Computed values

Formula & Symmetry & System & Method & Remark & Result \\
\hline
Ba2RhCu2 & R-3m & Fe substituting for Cu, 1 in 14 & PBEsol & - & density of states within about 0.4 eV of the Fermi energy 0.843 states/eV per atom; DOS spin polarization near E$_F$ -6.74 %; total magnetization of the cell 1.963 μB; highest spin magnetic moment among all atomic sites 2.278 μB \\
Pd9ZnBi2 & P4/mmm & Cd substituting for Pd (site 4 of 4), 5.56% Cd & HSE06 & - & density of states within about 0.4 eV of the Fermi energy 0.271 states/eV per atom \\
AgGaSc & #157 & - & vdW-DF-C09 & - & density of states within about 0.4 eV of the Fermi energy 0.499 states/eV per atom \\
Pd$_2$RhSn$_3$Y$_3$ & #157 & germanium replacing tin, 1 in 9 & HSEsol & - & density of states within about 0.4 eV of the Fermi energy 0.247 states/eV per atom \\
YPd5Te & P4/mmm & - & r²SCAN+SOC & - & density of states within about 0.4 eV of the Fermi energy 0.351 states/eV per atom \\
Al$_4$CoFe$_2$ & #139 & - & PBEsol & doubtful: the average over energy may be far from the value at the Fermi level itself, and can even change the other way & density of states within about 0.4 eV of the Fermi energy 0.770 states/eV per atom \\
Ta2NbW4 & Cm & neutral W vacancy (site 3 of 4), 28-atom cell & PBEsol & - & density of states within about 0.4 eV of the Fermi energy 0.735 states/eV per atom \\
AlSiSrZn$_2$ & #107 & neutral vacant aluminum site, 25-atom cell & LDA & - & density of states within about 0.4 eV of the Fermi energy 0.312 states/eV per atom \\
HfNb$_2$Pd$_{15}$Si$_3$ & #65 & - & HSE12 & - & density of states within about 0.4 eV of the Fermi energy 0.391 states/eV per atom \\
MgCoGe & P4/nmm & - & PBEsol & - & density of states within about 0.4 eV of the Fermi energy 0.602 states/eV per atom \\
C$_4$MoSi$_3$ & #25 & gallium replacing silicon (site 2 of 2), 8.33% Ga & r2SCAN & - & density of states within about 0.4 eV of the Fermi energy 0.307 states/eV per atom \\
Nb$_5$Si$_3$ & #69 & yttrium replacing niobium (site 3 of 3), 1 in 20 & HSE06 & - & density of states within about 0.4 eV of the Fermi energy 0.289 states/eV per atom \\